## GaP(110) at zero adsorbate coverage, etch step PF3(g) → F (on 1 Ga) + PF2 (on 1 P) (PF3 breaking its P-F bond), 1.25 nm² supercell
r2SCAN+rVV10 results
atomic charge of the reacting Ga atom at the transition state from Bader analysis: 1.17 e
atomic charge of the reacting P atom at the transition state from Bader analysis: 1.86 e
atomic charge of the reacting F atom at the transition state from Bader analysis: -0.74 e

## GaN(10-10) surface, no adsorbates or surface termination groups, reaction H2 → H* + H* (dissociative adsorption), 0.99 nm² supercell
r2SCAN+rVV10 results
Bader partial charge of the reacting gallium atom at the transition state: 1.59 e
Bader partial charge of the reacting nitrogen atom at the transition state: -1.55 e

## uncovered GaSb (110) crystal face, etch step *SbH + HCl(g) → Cl (on 1 Ga) + *SbH-H (HCl splitting its H-Cl bond; once the site has reacted with 1 HCl), cell area 1.58 nm²
r2SCAN+rVV10 results
remark: charges from the smooth valence density
Bader effective charge of the reacting Ga atom at the reaction's saddle point: 0.57 e
Bader effective charge of the reacting Sb atom at the reaction's saddle point: 0.09 e
Bader effective charge of the reacting Cl atom at the reaction's saddle point: -0.50 e
Bader effective charge of the reacting H atom at the reaction's saddle point: 0.06 e

## uncovered In$_{0.5}$Ga$_{0.5}$As (110) crystal face, etch step *AsH2 + *AsH → *As + AsH3(g) (AsH3 forming from AsH2 and a neighbouring AsH; once the site has reacted with 3 HBr), cell area 1.46 nm²
r2SCAN+rVV10 results
remark: the alloy is an ordered stand-in; charges from the smooth valence density
Bader effective charge of the reacting Ga atom at the reaction's saddle point: 0.73 e
Bader effective charge of the reacting In atom at the reaction's saddle point: 0.99 e
Bader effective charge of the reacting H atom at the reaction's saddle point: -0.06 e